First-principles data

We ran DFT-HSE06 on the tetragonal Na₄InBr₅(100) surface [I4/m, tetragonal] (14.4 Å slab) and found that its surface energy is 0.14 J/m2. When the tetragonal Ag₂CuInSe₄(100) surface [I-42m, tetragonal] (10.7 Å slab) is calculated with r2SCAN+SOC, the density of states within about 0.2 eV of the Fermi level is 0.497 states/eV per atom.